HSE06 run on LaYCN2O2 in P3m1, at 20 GPa finished: volume per atom = 13.4 Å3/atom
HSE06 run on BeCd2ZnTe4 in R3m, No. 160 finished: theoretical band gap = 1.92 eV
HSE06 run on CsKCaH4 in I4mm, No. 107 finished: theoretical band gap = 4.21 eV
PBEsol run on Mg3Cd2O5 in C2/m, No. 12 finished: lowest ω_opt(Γ) (< 0 if imaginary) = 117.2 cm-1, average lattice thermal conductivity at room temperature = 5.581 W/(m·K), direction-averaged lattice contribution to the thermal conductivity at room temperature with every element isotopically pure = 5.644 W/(m·K)
SOGGA11-X run on Cs2Be2PAs in P-6m2, No. 187 finished: theoretical lowest direct band-gap energy E_dir = 2.821 eV
TPSS run on La2Al2Se in C2/m, No. 12 finished: mean density of states in a window of roughly ±0.4 eV centred on E_F = 0.428 states/eV per atom
PET-OMat-S (machine-learned potential) run on Ga3AlN4 in P-43m, +2.4% biaxial strain in the (001) plane finished: average lattice thermal conductivity at room temperature = 87.28 W/(m·K), in-plane (⊥ c) lattice thermal conductivity at room temperature = 88.44 W/(m·K), κ_L,c(300 K) = 84.97 W/(m·K), direction-averaged lattice contribution to the thermal conductivity at room temperature with every element isotopically pure = 93.39 W/(m·K)
HISS run on Ba2Y2LiAg3 in I4mm, No. 107, -1% uniaxial strain along [001] finished: theoretical band gap = 0.00 eV
HSE06 run on Sr2SeS5 in P1 finished: theoretical band gap = 1.83 eV
PBEsol run on Zr3AuZn2 in P4mm, No. 99 finished: bulk modulus = 122 GPa
HSEsol+SOC run on Cd2HgZn3S6 in P3m1, No. 156, +2% biaxial strain in the (10-10) plane finished: theoretical lowest direct band-gap energy E_dir = 1.561 eV
r2SCAN run on GeBiF5 in C2/c, No. 15 (remark: doubtful) finished: CBM effective mass = 0.64 m_e
PBEsol run on SrAu2SiS3Se in P1, No. 1 (remark: without LO-TO splitting) finished: highest Γ-point phonon frequency = 497 cm-1
r2SCAN run on ZrTa3Ge2 in I4mm, No. 107 finished: crystal density = 12.09 g/cm³, mean NN distance = 2.727 Å, lattice parameter along the a axis = 3.841 Å, c-axis lattice parameter = 14.52 Å, avg. 1NN shell distance (Ta site) = 2.746 Å
rVV10 run on Hf2NbTe6 in P-31m, No. 162 finished: volume per atom = 29.9 Å3/atom
LDA run on GeP2 in Pa-3, No. 205 (remark: without LO-TO splitting) finished: highest Γ-point phonon frequency = 479 cm-1
r²SCAN+D3(BJ) run on InGa5Te3Se3 in Cm finished: shortest In–X distance (X in the first shell) = 2.606 Å, longest In–X distance (X = first-shell neighbor) = 2.817 Å
r2SCAN run on YLaRu2Sn2 in P4mm, No. 99 finished: ab-plane electron-phonon resistivity at room temperature = 54.89 micro-ohm cm, ρ_c (phonon-limited, 300 K) = 73.70 micro-ohm cm, electron-phonon coupling constant λ = 0.365, electron mean free path at room temperature = 4.099 nm
r2SCAN run on MgZr2C in R-3m, No. 166 finished: mean density of states in a window of roughly ±0.2 eV centred on E_F = 0.415 states/eV per atom, average Fermi velocity = 3.742 10⁵ m/s, direction-averaged Drude plasma frequency = 3.114 eV, ω_p ∥ c = 2.408 eV, direction-averaged ρλ = 25.00 10⁻¹⁶ Ω m², ρ_0λ within the basal plane = 20.83 10⁻¹⁶ Ω m²
rVV10 run on CrAu3 in Pm-3m, No. 221 finished: magnetic moment per atom = 1.13 μ_B/atom
r2SCAN run on CaBiSe3 in C2/m finished: theoretical lowest direct band-gap energy E_dir = 1.612 eV
PBEsol run on NaRhS2 in R-3m, No. 166 (remark: doubtful) finished: mean high-frequency relative permittivity = 11.54, long-wavelength refractive index n_∞ averaged over polarisation directions = 3.397
r2SCAN run on La3Zn2Ga in P4/mmm, No. 123, -0.75% biaxial strain in the (100) plane (remark: without LO-TO splitting) finished: highest Γ-point phonon frequency = 119 cm-1
r2SCAN run on Ra2AsI in R-3m, No. 166, -2% uniaxial strain along [11-20] finished: theoretical band gap = 1.49 eV